First-principles data

With optB88-vdW//rev-vdW-DF2, we obtain for an adlayer of CN on Al/Cu-terminated θ-CuAl2(101) (1.41 nm² cell) (remark: not checked against measurements; the surface itself rearranges; at best metastable in rev-vdW-DF2; may be far too high, as forms that rebuild the surface were set aside) a mean formation energy per adsorbate at 7.8 per nm², referenced to CH4(g), NH3(g) and H2(g) of 2.28 eV and a mean formation energy per adsorbate at 8.5 per nm², referenced to CH4(g), NH3(g) and H2(g) of 2.38 eV.
Calculations on a V(O)-H(i) pair in monoclinic hafnium dioxide (on O bonded to 3 Hf at 2.08 Å on average, magnetization 1 μB per cell at charge 0 and 0 μB per cell at charge -1, not the lowest-energy form at charge -1) with HISS (remark: one charge is never the lowest (negative U); one vibration describes it poorly; such values missed their lab check) yield an electron–phonon coupling strength (Huang–Rhys factor) in charge state 0, from the geometry of charge state -1 of 38, a ħω_eff, charge state q = 0, along the 0/-1 configuration coordinate of 43 meV, an electron–phonon coupling strength (Huang–Rhys factor) in charge state -1, from the geometry of charge state 0 of 24 and a ħω_eff, charge state q = -1, along the 0/-1 configuration coordinate of 40 meV.